First-principles data

SiO2/Si(001) (biaxial strain: 1.5%, compressive), Si atom (bonded to 3 Si at 2.35 to 2.51 Å; 2.0 Å from the defect's centre; 6.2 Å into the Si from the interface) at a Si vacancy (charge 0; 7.7 Å into the Si from the interface) in a stack
functional: HSE06 ΔSCF
remark: atoms' shifts narrowly missed their lab check; one small model of the interface; the frozen core made Si's shifts 12% too large in test molecules
Si 2p core-level shift relative to the same atom in the defect-free structure: 0.18 eV

4H-silicon carbide, nearest-neighbor S_C–B_C pair, 4H polytype, charge +1, on the C site with 4 Si at 1.89 Å and the C site with 4 Si at 1.88 to 1.90 Å, atom: Si with 2 C at 1.85 Å, 1 B at 1.87 Å and 1 S at 2.20 Å, 1.9 Å from the defect
functional: PBEsol ΔSCF on r²SCAN geometries
remark: such values missed their lab check; the frozen core may make Si's shifts 10 to 20% too large
Si 2p binding energy shift with respect to the corresponding site in the pristine bulk: 0.17 eV
Si 2p binding energy minus its site-averaged value in the defect-free lattice: 0.15 eV

SiO2 on 4H-SiC(11-20), Si atom (bonded to 4 O at 1.62 to 1.86 Å; 2.3 Å from the defect's centre; 1.9 Å into the amorphous SiO2 from the interface) at an O vacancy (charge +2; 2.0 Å into the amorphous SiO2 from the interface) in a stack
functional: HSE06 ΔSCF
remark: atoms' shifts narrowly missed their lab check; one small model of the interface; atoms move off their sites; the frozen core made Si's shifts 12% too large in test molecules; includes this model's interface dipole
Si 2p CLS vs. the mean BE inside defect-free 4H-SiC: 4.29 eV

Al0.25Ga0.75N/Si3N4 heterostructure formed on the polar surfaces of Al0.25Ga0.75N, Si atom (bonded to 4 N at 1.66 to 1.87 Å; 1.8 Å from the defect's centre; 2.9 Å into the amorphous Si3N4 from the interface at the N face (000-1) of Al0.25Ga0.75N) at an N vacancy (charge +1; 2.3 Å into the amorphous Si3N4 from the interface at the N face (000-1) of Al0.25Ga0.75N) in a stack
functional: HSE06 ΔSCF
remark: atoms' shifts narrowly missed their lab check; one small model of the interface; includes a wider rearrangement of the stack; a bond of the stack has broken; a lower structure may be missing; the frozen core made Si's shifts 12% too large in test molecules
Si 2p core-level shift with respect to the mean binding energy in the interior of a-Si3N4 without the defect: 0.25 eV

SiO2/Si0.75Ge0.25(001) strained to Si, Si atom (bonded to 3 Si at 2.34 to 2.36 Å and 1 Ge at 2.37 Å; 4.9 Å from the defect's centre; 7.6 Å into the Si0.75Ge0.25 from the interface) at interstitial H (charge +1; 6.8 Å into the Si0.75Ge0.25 from the interface) in a stack
functional: PBEsol ΔSCF on HSE06 geometries
remark: atoms' shifts narrowly missed their lab check; one small model of the interface; the alloy is an ordered stand-in; the frozen core made Si's shifts 12% too large in test molecules
Si 2p core-level shift relative to the same atom in the defect-free structure: 0.21 eV
contribution of initial-state effects to the silicon 2p XPS shift compared with the same atom without the defect: 0.22 eV
Si 2p chemical shift due to final-state effects, relative to the same atom in the defect-free system: -0.01 eV

HfO2/SiO2 on Si(001), Si atom (bonded to 1 O at 1.65 Å and 3 Si at 2.37 to 2.49 Å; 1.3 Å from the defect's centre; 0.4 Å into the Si from the Si/SiO2 interface at the channel's upper face) at an O vacancy (charge 0; 0.1 Å into the amorphous SiO2 from the Si/SiO2 interface at the channel's upper face) in a stack
functional: PBEsol ΔSCF on HSE06 geometries
remark: atoms' shifts narrowly missed their lab check; one small model of the interface; the frozen core made Si's shifts 12% too large in test molecules
Si 2p binding energy minus its mean over interior atoms of the silicon without the defect: 1.07 eV
Si 2p binding energy shift due to initial-state effects, relative to the line averaged over the silicon interior before the defect is introduced: 0.79 eV
Si 2p XPS shift, screening part (ref. average peak position inside defect-free silicon): 0.28 eV

monoclinic HfO2(001)/amorphous SiO2 stack, Si atom (bonded to 4 O at 1.61 to 1.65 Å; 2.6 Å from the defect's centre; 1.2 Å into the amorphous SiO2 from the interface) at an O vacancy (charge +2; 0.6 Å into the amorphous SiO2 from the interface) in a stack
functional: HSE06 ΔSCF
remark: atoms' shifts narrowly missed their lab check; one small model of the interface; the frozen core made Si's shifts 12% too large in test molecules
Si 2p core-level shift with respect to the mean binding energy in the interior of a-SiO2 without the defect: 0.39 eV